First-principles data

Crystal & Symmetry & Method & Result \\
\hline
Pb3Zr5Si & P6_3/mcm & r2SCAN & ⟨q_Bader⟩(Zr) 1.18 e; ⟨q_Bader⟩(Pb) -1.47 e; ⟨q_Bader⟩(Si) -1.48 e \\
V3P6O20 & C222_1 & r²SCAN+U & ⟨q_Bader⟩(V) 2.17 e; ⟨q_Bader⟩(P) 3.89 e; ⟨q_Bader⟩(O) -1.49 e \\
Pa2VF11 & C2/c & r2SCAN & ⟨q_Bader⟩(Pa) 3.10 e; ⟨q_Bader⟩(V) 1.84 e; ⟨q_Bader⟩(F) -0.73 e \\
Al2ZnPt4La & R-3m & r2SCAN & ⟨q_Bader⟩(La) 1.68 e; ⟨q_Bader⟩(Pt) -1.61 e; ⟨q_Bader⟩(Zn) 0.67 e; ⟨q_Bader⟩(Al) 2.05 e \\
NbMgB4 & Immm & r2SCAN & ⟨q_Bader⟩(Mg) 1.68 e; ⟨q_Bader⟩(Nb) 1.42 e; ⟨q_Bader⟩(B) -0.78 e \\
I2O5 & P2_1/c & r2SCAN & ⟨q_Bader⟩(I) 2.76 e; ⟨q_Bader⟩(O) -1.10 e \\
Sn3Na2I8 & C2/m & r²SCAN+rVV10 & ⟨q_Bader⟩(Na) 0.86 e; ⟨q_Bader⟩(Sn) 0.98 e; ⟨q_Bader⟩(I) -0.59 e \\
InAu4Ag4 & I4/mmm & r2SCAN & ⟨q_Bader⟩(Ag) 0.11 e; ⟨q_Bader⟩(Au) -0.28 e; ⟨q_Bader⟩(In) 0.70 e \\